- beta-carborundum, Cd_Si center, N_defect = 1e20 cm^-3, charge state -2, free-carrier scattering omitted: r2SCAN + T-matrix and Boltzmann transport (remark: this method missed its lab check on dopants that give free carriers; the defect's scattering is probably a little low; may not be converged in the phonon mesh) κ_lat at 300 K with the defect modeled as a pure force-constant perturbation 317 W/m-K
- Zn single atom on free-standing 1H-phase MoS₂ monolayer with one Nb dopant occupying one Mo site, at the relaxed adatom position: r2SCAN+rVV10 (remark: this method missed its lab check) out-of-plane distance from the centre plane of the sheet 3.10 Å
- cluster of 5 Pd atoms on Cu(100), minimum-energy configuration found, non-reacted with the surface: RPBE (remark: the same calculation in r2SCAN+rVV10 missed its lab check; a larger cell may hold a lower, longer shape; rests on an intact structure that is metastable against reacting with the surface; this method wrongly makes the bulk metal magnetic) energy per atom relative to the bulk metal 0.06 eV
- the reaction SiBrI3* → SiI3* + Br* on Si-terminated TiSi(210) (axes b < c < a): rev-vdW-DF2 (remark: not checked against measurements; an adsorbate has partly split) ΔE of reaction with adsorbates at infinite separation -0.68 eV
- amorphous Ga-Zn oxide (Ga:Zn = 2:1), O atom (bonded to 2 Ga and 1 Zn; 3.31 Å from the defect) at an O vacancy holding two H (charge 0; as two H on metals; the missing O was bonded to 3 Ga; nearest metals Ga at 1.9 Å, Ga at 2.0 Å, Ga at 2.4 Å, Ga at 3.3 Å and Ga at 3.4 Å): r2SCAN (remark: such values missed their lab check; a learned potential made the glass; the sign means little, as η is near 1) oxygen-17 quadrupolar coupling C_Q 3.91 MHz, η_Q 0.95
- non-crystalline HfO₂ layer over a non-crystalline SiO₂ underlayer, Si atom (bonded to 3 O at 1.71 to 1.87 Å; 1.6 Å from the defect's centre; 2.1 Å into the amorphous SiO2 from the interface) at an O vacancy (charge -2; 3.1 Å into the amorphous SiO2 from the interface) in a stack: PBEsol ΔSCF on HSE06 geometries (remark: atoms' shifts narrowly missed their lab check; one small model of the interface; the frozen core made Si's shifts 12% too large in test molecules) Si 2p CLS vs. the same atom with the defect absent -3.05 eV, initial-state Si 2p binding energy shift relative to the same atom in the defect-free structure -2.47 eV, core-hole screening contribution to the Si 2p shift with respect to the same atom in the absence of the defect -0.58 eV
- antipolar orthorhombic (Pbca) Hf0.5Zr0.5O2 with La on 3.12% of the cation sites, Al on 3.12% of the cation sites and compensating vacancies on 1.56% of the O sites, stress-free, one quasi-random Hf15Zr15LaAlO63 cell: LDA (remark: not checked against measurements) shortest axis of the pseudocubic unit cell 4.967 Å, length of the middle pseudocubic axis 5.024 Å, longest edge of the pseudocubic cell 5.187 Å
- a-In–Ga–Zn–O with cation ratio In:Ga:Zn = 2:1:1, O atom (bonded to 2 In, 1 Ga and 1 Zn; 3.63 Å from the defect) at interstitial H (charge -1; as a hydroxyl; nearest metals Zn at 2.1 Å, Zn at 2.3 Å, Ga at 2.3 Å, In at 2.7 Å and In at 3.0 Å): HSE06 on r2SCAN geometries (remark: such values missed their lab check; a learned potential made the glass; it may ionize in a larger cell; metals trap two of the electrons, and in HSE06 such forms are almost never as stable as charge +1) oxygen-17 quadrupolar coupling C_Q -2.44 MHz
- gas-phase reaction Si(CH3)2(N(CH3)2)2 + cyclo[OSiH2OSiH2OSiH2] → Si(CH3)2(N(CH3)2)(OSiH2OSiH2OSiH2N(CH3)2), second reactant: a molecular model of a siloxane ring of three Si; surface modeled: silica: ωB97M-V//ωB97X-D3(BJ) (remark: not checked against measurements) activation enthalpy ΔH‡ at 298 K for the singlet pathway from isolated reactants 50.3 kJ/mol
- a-In–Ga–Zn–O with cation ratio In:Ga:Zn = 1:2:1, O atom (bonded to 1 In, 1 Ga and 1 Zn; 1.55 Å from the defect) at interstitial H (charge -1; as a hydroxyl; nearest metals Ga at 2.3 Å, In at 2.4 Å, Ga at 2.6 Å, Zn at 2.6 Å and In at 2.6 Å): r2SCAN (remark: such values missed their lab check; a learned potential made the glass; metals trap two of the electrons, and in HSE06 such forms are almost never as stable as charge +1; includes a lasting rearrangement of the glass) oxygen-17 quadrupolar coupling C_Q 4.32 MHz, η_Q 0.26
- amorphous InGaZnO4 of low density (5.53 g/cm³), O atom (bonded to 1 Ga and 3 Zn; 3.79 Å from the defect) at an O vacancy (charge +2; the missing O was bonded to 1 In, 1 Ga and 1 Zn; nearest metals Zn at 2.4 Å, In at 2.5 Å, Ga at 2.7 Å, Zn at 3.0 Å and In at 3.2 Å): HSE06 on r2SCAN geometries (remark: such values missed their lab check; a learned potential made the glass) oxygen-17 quadrupolar coupling C_Q 2.10 MHz
- reaction Al(C2H5)(acac)* → Al(acac)* + C2H5* on Al/Ir-terminated IrAl(110), acac: acetylacetonate: harmonic transition-state theory on r2SCAN+rVV10//rev-vdW-DF2 (remark: the same calculation in rev-vdW-DF2 missed its lab check on barriers) 200 °C forward rate constant, log10(k/s⁻¹) 5.5, 300 °C forward rate constant, log10(k/s⁻¹) 7.2, 400 °C forward rate constant, log10(k/s⁻¹) 8.4, log10 of the reverse reaction rate per site in s⁻¹ at unit coverages and 300 °C 6.4
- adsorbed cyclo-C(CH)CHCHCHCH on the (111) surface of rhodium: rev-vdW-DF2 shortest C-Rh distance (adsorbate C, surface Rh) 2.04 Å, maximum C-C bond length within the adsorbate 1.49 Å
- Cl⁻ + AlOCl⁺ ion-pair channel of gas-phase AlOCl₂ under electron impact: ωB97M-V//ωB97X-D3(BJ) (remark: not checked against measurements) thermochemical threshold at 0 K 9.58 eV
- gas-phase reaction Be(OEt)2 → Be(OH)(OEt) + C2H4: PBE0-D3(BJ) (remark: not checked against measurements) reaction enthalpy at 298 K 64.7 kJ/mol, ΔS_rxn at 298 K and 1 bar 161 J/(mol K)
- wurtzite gallium mononitride (P6₃mc, #186), Cd_Ga center, lowest-energy configuration for each charge state: r2SCAN (remark: not checked against measurements) algebraically smallest eigenvalue of P_ij, the elastic dipole tensor, in the 0 charge state (positive if the crystal expands) 6.4 eV, intermediate eigenvalue of the elastic dipole tensor in charge state 0 (positive for lattice expansion) 11.7 eV, highest principal component of the elastic dipole tensor, P_max (charge state 0, positive for expansion of the host) 12.0 eV